First-principles data

crystal & case & theory & remark & result \\
\hline
C$_{2}$H$_{6}$* → 2 CH$_{3}$* on Si-terminated CoSi$_{2}$(111) & - & r2SCAN+rVV10//rev-vdW-DF2 & the same calculation in rev-vdW-DF2 missed its lab check; only an estimate, as no saddle converged & forward activation barrier from the adsorbed reactant 2.41 eV; E$_{TS}$ − E(gas-phase reactant) 2.20 eV \\
complexation reaction [Sn(H$_{2}$O)$_{5}$]²⁺ + Cl⁻ → [SnCl(H$_{2}$O)$_{3}$]⁺ + 2 H$_{2}$O in water & - & r2SCAN-D4/SMD//B3LYP-D4 with 12 explicit outer waters & the same calculation in ωB97M-V/SMD missed its lab check; the method's mean absolute error on like measurements is 1.9 log units & log K for binding at 25 °C -1.9 \\
fluorite CaF$_{2}$ & S$_{\mathrm{F}}$ & G0W0 from r2SCAN + r2SCAN relaxation energies & an unsure finite-size correction; the carriers may be the host's own; a charge may not be stable; the host's gap may be too narrow; not converged with the cell's size; not checked against measurements & charge-state transition level (5+/3+) referenced to the VBM 1.99 eV \\
TiO$_{2}$:Y (rutile, 2 Y_Ti + 1 V_O in 8 f.u.) & lowest arrangement found, (110) film clamped to the lattice of RuO2, space group Cm & LDA & not checked against measurements; the rutile cell is partly reconstructed; for one orientation of the dopants & strain-induced energy change ΔE from the zero-stress state 54.6 meV per formula unit; mean biaxial stress (negative if compressive) -3.1 GPa; ε$_{in}$-plane imposed through the basal lattice constant (tensile strain positive) -5.65 %; in-plane misfit strain from the c lattice constant (tensile positive) -0.73 % \\
the gas-phase dissociative ionization e⁻ + IrOCl2 → IrOCl⁺ + Cl + 2 e⁻ & - & PBE0-D3(BJ)//ωB97X-D3(BJ) & not checked against measurements & thermochemical reaction threshold ΔE(0 K) 13.15 eV \\
Br + SiH$_{4}$ → HBr + SiH$_{3}$ (abstraction, gas phase) & - & ωB97M-V//ωB97X-D3(BJ) & - & H(products) − H(reactants) at 298 K 28.9 kJ/mol; reaction Gibbs energy Δ$_{r}$G at 100 °C and 1 bar 15.4 kJ/mol; reaction Gibbs energy Δ$_{r}$G at 200 °C and 1 bar 11.7 kJ/mol; reaction Gibbs energy Δ$_{r}$G at 300 °C and 1 bar 7.9 kJ/mol; reaction Gibbs energy Δ$_{r}$G at 400 °C and 1 bar 4.2 kJ/mol \\
single Rh adatom on α-cristobalite SiO2(101) with 2.4 OSiMe3 and 2.4 OH per nm² & unreacted with the surface & r2SCAN+rVV10 & this method missed its lab check; an atom lies within the surface; rests on an intact structure that is metastable against reacting with the surface & adatom adsorption energy vs. free atom, sign chosen so that positive means bound 1.76 eV \\
I loss from SiH$_{2}$I$_{2}$* to form SiH$_{2}$I* and I* on the Si-terminated (112) facet of tetragonal-phase MoSi$_{2}$ already carrying 16.9 Si adatoms per nm² & 1.24 nm² cell & RPBE//rev-vdW-DF2 & the layer has a lower arrangement that the search missed; the surface itself rearranges; counts from the reactant's rearranged layer & E$_{TS}$ − E(gas-phase reactant) 0.64 eV; TS energy shift, covered minus clean surface, gas-referenced 0.28 eV \\
Si(001)-(2×1):H & reaction SiHCl(g) + H* → SiH2Cl* (insertion in a surface bond) at a surface Ge atom next to Si, 2.36 nm² cell & ωB97M-V//r2SCAN+rVV10 with a CCSD(T) cluster correction & not checked against measurements; a lower path may exist & ΔE‡ (from the adsorbed state) 0.40 eV; transition-state energy relative to the separated reactants -0.35 eV; activation energy of the reverse reaction 2.17 eV \\
Si(111), each top Si atom capped by one Cl, after adsorption of 1.7 Cl nm⁻² & 1.15 nm² cell & r2SCAN+rVV10 & a rebuilt layer, which a real surface needn't reach; this method missed its lab check on level shifts & E$_{HOMO}$ of the slab's top half (vs. vacuum level) -6.05 eV; conduction band minimum of the slab's upper half relative to vacuum -4.69 eV \\
wurtzite AlN with Ca on 25% of the cation sites and Si on 25% of the cation sites & stress-free, one quasi-random Al24Ca12Si12N48 cell, single domain & r²SCAN & the same calculation in r2SCAN+rVV10 missed its lab check & piezoelectric coefficient d$_{31}$ -2.7 pm/V; piezoelectric coefficient d$_{15}$ -2.5 pm/V \\
glassy Si$_{4}$O$_{5}$N$_{2}$ & reaction Si-O + HF → Si-F + H-O of one molecule with one Si-O bond, at one 1.59 Å bond picked as typical, with the attacked Si bonded to 4 O, and the leaving O to 2 Si at an angle of 128° to the bond & PBE0-D3(BJ) on r2SCAN+rVV10 geometries & a learned potential made the glass & computed E$_{g}$ (Γ point, unreacted cell without the molecule) 6.73 eV; computed supercell band gap at Γ with the unreacted molecule nearby 6.78 eV \\